DFT results

compound	symmetry	case	method	remark	result
Sc5Ge3	P6_3/mcm, #193	-1.5% biaxial strain in the (0001) plane	r²SCAN	doubtful: the average over energy may be far from the value at the Fermi level itself, and can even change the other way	DOS within ~0.4 eV of EF 0.550 states/eV per atom
YPd2Bi	P4/mmm	P4/mmm order with 67% unlike pairs	r²SCAN	doubtful	DOS within ~0.4 eV of EF 0.478 states/eV per atom
Ga2Al4N5P	P3m1, #156	-	DFT-LDA	-	DOS within ~0.4 eV of EF 0.081 states/eV per atom
Y3NiLiCuAl3	P-62c, #190	-	HSE	-	DOS within ~0.4 eV of EF 0.548 states/eV per atom
MoAl5	P321, #150	-	SCAN	-	DOS within ~0.4 eV of EF 0.231 states/eV per atom
tetragonal Nb5Ge3	-	+1% biaxial strain in the (100) plane, other dimensions held	HSE	-	DOS within ~0.4 eV of EF 0.354 states/eV per atom; strain-induced change in total energy 4.909 meV/atom; ⟨σ∥⟩ (tension positive) 4.623 GPa
CaMnO2	P4/mmm	spins parallel	GGA-PBEsol	-	DOS within ~0.4 eV of EF 0.259 states/eV per atom; spin polarization near EF -48.68 %; largest atomic spin magnetic moment 3.015 μ_B
Zr2FeNi9	P4/mmm	-	HISS	-	DOS within ~0.4 eV of EF 0.211 states/eV per atom; spin polarization near EF -4.27 %; largest atomic spin magnetic moment 3.639 μ_B